Simulation summary

[DD-RSH-CAM+SOC] trigonal Ba2CdZnO2S2 (space group No. 156): calculated widest gap near the Fermi level = 3.990 eV, calculated gap between filled and empty levels = 3.990 eV
[HSEsol] tetragonal W2Cr (space group No. 139), (110) face, 10.8 Å film (remark: doubtful: it includes the strain energy of another functional's geometry): surface energy = 3.92 J/m²
[optB88-vdW] orthorhombic Sr3SeTe2 (space group No. 71) (remark: doubtful): mean electron effective mass = 0.34 electron masses
[LDA] Ca, (0001) film, about 13 Å thick, with La for the outermost Ca: density of states within about 0.2 eV of the Fermi level = 2.488 states/eV per atom
[HSEsol] Hf9In2Al (space group P4/mmm), neutral In vacancy, 24-atom cell: density of states within about 0.4 eV of the Fermi level = 0.706 states/eV per atom
[r²SCAN+SOC] ThSb (space group Pm-3m), (110) surface, 16.2 Å film: work function = 3.54 eV
[r²SCAN+rVV10] tetragonal Zr2InAl (space group No. 123), (110) face, 8.6 Å film: work function = 3.90 eV
[MACE-MPA-0 (machine-learned potential)] hexagonal Sc2CoAl3 (space group No. 194), (10-10) face, 9.1 Å film: surface energy = 1.49 J/m²
[r²SCAN+SOC] monoclinic Pd3NiGe4 (space group No. 6), arsenic substituting for germanium (next to 2 Ge, 2 Ni and 4 Pd), 1 in 16 (remark: doubtful: it includes the strain energy of another functional's geometry): substitution energy = 0.22 eV
[PBEsol] monoclinic HfNb2TiO8 (space group No. 6): density of states within about 0.4 eV of the Fermi level = 0.238 states/eV per atom
[PBEsol] monoclinic BaSrIrAl (space group No. 8): density of states within about 0.4 eV of the Fermi level = 0.829 states/eV per atom, shear modulus (Hill average) = 7.59 GPa, Young's modulus (Hill average) = 20.62 GPa, Poisson's ratio (Hill average) = 0.359, longitudinal speed of sound in a polycrystal = 2.505 km/s, transverse speed of sound in a polycrystal = 1.175 km/s
[LDA] Sb6S3Se2Te4 (space group Cm), sheet, 2 layers (remark: doubtful): electron affinity = 4.74 eV
[MACE-MPA-0+D3(BJ) (machine-learned potential)] tetragonal ScCuOS (space group No. 129), (101) face, 13.2 Å film: surface energy = 1.07 J/m²
[r²SCAN] triclinic PdPt11Te6 (space group No. 1), far pair: shortest distance between the two Pd atoms = 4.442 Å
[r²SCAN] monoclinic Hf2TiPt2Ni2As4 (space group No. 6): density of states within about 0.4 eV of the Fermi level = 0.322 states/eV per atom
[r²SCAN+D3(BJ)-ATM+SOC] IrPS3Se (space group C2/m), sheet, 1 layer: electron affinity = 4.11 eV
[rMS-RPBEl] tetragonal Zr3Al2 (space group No. 136), hafnium substituting for zirconium (site 2 of 3), 1 in 24: density of states within about 0.4 eV of the Fermi level = 0.990 states/eV per atom
[PBEsol] NdCo2B2 (space group I4/mmm), (100) surface, 3.5 Å film: calculated band gap = 0.00 eV
[PBEsol] cubic CaPd7 (space group No. 225), neutral calcium monovacancy, 32-atom cell, Pd-rich: formation energy = 1.19 eV
[HISS+SOC] orthorhombic In2GaAl2As5 (space group No. 44), (010) face, 4.1 Å film: calculated band gap = 2.47 eV
[PBEsol] monoclinic RbSO2H (space group No. 12), nitrogen substituting for oxygen (site 2 of 3), 1 in 16: substitution energy = 4.90 eV
[HSE06] trigonal Zr3RuRh2 (space group No. 164), (10-10) face, 8.0 Å film: work function = 3.56 eV
[r²SCAN] monoclinic In2PSb (space group No. 5), (100) face, 4.4 Å film: ionization potential = 5.29 eV
[r²SCAN] orthorhombic TiMn2Pt3 (space group No. 65), (010) face, 17.7 Å film (remark: not the ground state; doubtful): work function = 4.47 eV